[PBEsol] Cs3CdCl5 (I4/mcm) (remark: doubtful): mh* (harmonic average over directions) = 2.381 m₀
[r2SCAN+D3(BJ)] cesium strontium fluoride (#221) (remark: doubtful): mh* (harmonic average over directions) = 1.632 m₀
[vdW-DF] Cu3BrI2 (#8), Cm-type ordering: mh* (harmonic average over directions) = 0.595 m₀, arithmetic mean of the Voigt and Reuss shear moduli = 6.94 GPa, isotropic Young's modulus in the Voigt–Reuss–Hill (VRH) scheme = 19.62 GPa, maximum zone-centre vibrational frequency of the computational cell = 151.7 cm^-1, relative energy E_rel (reference: Imm2 ordering) = 2.708 meV atom⁻¹
[WC] TiSn4S8Se2 (P3m1) (remark: doubtful: the gap is so narrow that the bands may be inverted): mh* (harmonic average over directions) = 0.572 m₀
[RPBE] HfGeSi2O8 (Immm), on the lattice of HfSnSi2O8: mh* (harmonic average over directions) = 1.721 m₀
[LAK] Ba3HfZr2O9 (#65) (remark: doubtful): mh* (harmonic average over directions) = 1.235 m₀
[PBEsol] 4H diamond (C) (P63/mmc): mh* (harmonic average over directions) = 0.475 m₀; vs measured: C (diamond, Fd-3m): hole mass 0.75 m_e (300 K, density-of-states)
[WC] potassium bismuthide (#225), under 2 GPa pressure (remark: doubtful): mh* (harmonic average over directions) = 0.319 m₀
[LDA] vanadyl arsenate (#2), under biaxial strain of +2% in the (001) plane (remark: doubtful): mh* (harmonic average over directions) = 7.468 m₀
[SCAN] Pb3HfTi2O9 (#25) (remark: doubtful): mh* (harmonic average over directions) = 0.527 m₀
[PBE] rhombohedral LaAlO3 (R-3c), +2.25% uniaxial strain along [11-20] (remark: doubtful): mh* (harmonic average over directions) = 1.058 m₀
[PBEsol] HfSnS4 (#164), under 1 GPa pressure: mh* (harmonic average over directions) = 0.595 m₀
[PBEsol] Na5InSe2S2 (P21), -1% uniaxial strain along [001]: mh* (harmonic average over directions) = 0.560 m₀, strain energy Es = 0.171 meV atom⁻¹, uniaxial stress σ (positive in tension) = -0.204 GPa
[mBJ] InAg7O4 (#166): mh* (harmonic average over directions) = 0.409 m₀
[GLLB-SC] Sn3S4Se2, sheet, +0.5% biaxial strain in its plane: mh* (harmonic average over directions) = 0.526 m₀
[LAK] Sn2ZrHfO6 (#25), using the Ge2ZrHfO6 cell parameters (remark: doubtful): mh* (harmonic average over directions) = 0.541 m₀